With r2SCAN shifted to the HSE06 gap, we obtain for hilgardite-type Eu2B5O9Cl a refractive index at long wavelengths of 1.67, an electronic permittivity of 2.78, a refractive index at 589 nm of 1.69, a birefringence at long wavelengths of 0.007, a birefringence at 589 nm of 0.012 and a Abbe number of 37.
Calculations on orthorhombic VRb2Cl5 (space group Fmm2, orthorhombic) with r2SCAN+U+rVV10 shifted to the HSE06 gap yield a refractive index at 589 nm (along a) of 1.71, a refractive index at 589 nm (along b) of 1.67 and a refractive index at 589 nm (along c) of 1.68.
With DFT-r2SCAN, we obtain for Pd6PtBi (space group P4/mmm) an absorption of a small sphere in water (400 to 700 nm) of 15 μm²/μm³ and an absorption of a small sphere in water (700 to 1350 nm) of 4.0 μm²/μm³.
Calculations on tetragonal Al5CuRh4 (space group P4/mmm, tetragonal) with DFT-r2SCAN yield a colour CIELAB (L*) of 77, a colour CIELAB (a*) of 0.00, a colour CIELAB (b*) of 8 and a colour CIELAB (C*) of 8.